First-principles data

Task: estimate the SevenNet-0 (machine-learned potential) result for Cu3LiNi3Sn (Amm2) (under biaxial strain of -2.4% in the (100) plane).
Answer: strain-induced change in total energy 10.53 meV atom⁻¹ and average in-plane stress (σ_xx + σ_yy)/2 (tensile > 0) -6.132 GPa

Q: What does PBE+D3(BJ) give for Br7ClTaY (P1) (+2.4% biaxial strain in (100), no Poisson relaxation)?
A: The strain-induced change in total energy is 2.034 meV atom⁻¹ and the average in-plane stress (σ_xx + σ_yy)/2 (tensile > 0) is 0.503 GPa.

Q: What does PET-MAD-S 1.6 (machine-learned potential) give for thortveitite (Sc2Si2O7) (C2/m) (+2% biaxial strain in the (001) plane)?
A: The strain-induced change in total energy is 6.645 meV atom⁻¹ and the average in-plane stress (σ_xx + σ_yy)/2 (tensile > 0) is 4.557 GPa.

Q: What does SevenNet-l3i5 (machine-learned potential) give for O6Si2Sn (C2) (under biaxial strain of +1.2% in the (100) plane)?
A: The strain-induced change in total energy is 0.777 meV atom⁻¹ and the average in-plane stress (σ_xx + σ_yy)/2 (tensile > 0) is 0.698 GPa.